Computed values

compound  case  theory  remark  result
hydrogen-terminated silicon (100)-(2×1) with one hydrogen atom at each end of every dimer  band of the C-C stretch of CH3 bonded to C (the lower in wavenumber of 2 such; 2 modes per cell) at the reacting site after the step Si-H* + Ir(acac)3 → Si-Ir(acac)2* + Hacac, lateral cell size 1.2 nm²  rev-vdW-DF2  the product may have lower forms  intensity-weighted mean harmonic frequency 940 cm-1
F-decorated 52.2° Σ75 (3 -4 0)/(2 -11 10) asymmetric GB of CsCl-structured NiAl  lowest-energy configuration found, 3.25 solute atoms/nm²  RPBE  not checked against measurements; the solute changed the boundary's structure; counted from an added atom in the bulk, though it's lower there on a host's site; a lower structure may exist  segregation energy from an interstitial site in bulk NiAl (negative if bound) (mean per solute atom) -3.19 eV